First-principles data

Calculations on FeRh6B3 (#8) with r²SCAN yield a crystal density of 10.27 g/cm³, a formation energy with respect to competing phases of 40 meV atom⁻¹, a cohesive energy of the solid of 5.88 eV/atom and a N(E_F) of 0.68 per eV per atom.

With r²SCAN, we obtain for Li2Mg2Hf3N6 (#156) a crystal density of 7.56 g/cm³, a formation energy with respect to competing phases of 103 meV atom⁻¹ and a cohesive energy of the solid of 5.66 eV/atom.

With r²SCAN, we obtain for Ta2O5 (#119) a crystal density of 7.55 g/cm³, a formation energy with respect to competing phases of 61 meV atom⁻¹ and a cohesive energy of the solid of 7.33 eV/atom. As measured, Ta2O5 (phase not stated) has a density of 8.2 g/cm³ (given as specific gravity) and a cohesive energy of 7.16 eV per atom (atomization enthalpy at 298 K, from measured heats, thermochemical cycle).

Calculations on Ra4HgSb (Cmmm) with r2SCAN+D4 yield a crystal density of 6.65 g/cm³.